First-principles data

HSE06-D3(BJ)//r²SCAN+rVV10 with a ωB97M-V cluster correction predicts that the reaction Sn-O-H* + Ti(OMe)4 → Sn-O-Ti(OMe)3* + MeOH (next cycle's ligand exchange; following O-H* + SnCl4 → O-SnCl3* + HCl and then O-SnCl3* + H2O → O-SnCl2(OH)* + HCl and then O-SnCl2(OH)* + H2O → O-SnCl(OH)2* + HCl and then O-SnCl(OH)2* + H2O → O-Sn(OH)3* + HCl; the grafted Sn is bonded to one O and one OH of the surface) on (101)-oriented alpha-cristobalite SiO2 with a silanol number of 4.9 OH/nm2 (all single silanols) (1.63 nm² cell) (remark: r2SCAN+rVV10 missed its lab check on barriers; a lower path may exist; other bonds change too; the starting surface has a lower form) has a forward barrier from the adsorbed state of 0.86 eV, an ETS relative to the separated reactants of -1.16 eV, a reverse barrier from the adsorbed products of 0.38 eV and an overall kinetic barrier (largest E_later − E_earlier over all pairs of states, counting desorption) of 1.53 eV. HSE06-D3(BJ)//r²SCAN+rVV10 with a CCSD(T) cluster correction gives the etch step (*Ge)2(*GeH)Ge(OH) + HBr(g) → (*Ge)2(*GeH)GeBr + H2O(g) (HBr replacing OH) on Ge(100)-(2×1), with one OH and one H on each dimer, and every OH on the same side of the row (at the Ge that starts bonded to O at 1.80, Ge at 2.44, Ge at 2.45 and Ge at 2.52 Å, whose 1.80 Å bond breaks, 1.28 nm² cell) (remark: r2SCAN+rVV10 missed its lab check on barriers; a higher saddle may lie on the way; a proton is already shared or passed in the adsorbed state; the saddle covers only a later part of the step) a forward barrier from the adsorbed state of 0.25 eV.